InGa$_3$Se$_3$S (P3m1, trigonal) by PBE+D3(BJ) => lattice parameter along the a axis 3.792 Å, cell parameter along the c axis 15.97 Å, mass per unit volume 4.950 g/cm³, mean nearest-neighbour (NN) spacing 2.489 Å, shortest bond length from Se to its first coordination sphere 2.486 Å, largest Se–ligand distance in the first coordination shell 2.606 Å
AgCuS (silver copper sulfide) (P4/nmm, tetragonal) by DFT-PBEsol => lattice parameter along the a axis 3.919 Å, cell parameter along the c axis 6.006 Å, mass per unit volume 7.324 g/cm³, mean nearest-neighbour (NN) spacing 2.472 Å, shortest bond length from Ag to its first coordination sphere 2.555 Å, largest Ag–ligand distance in the first coordination shell 2.831 Å [measured: AgCuS (stromeyerite, Cmcm): density 6.194 g/cm³ (X-ray density)]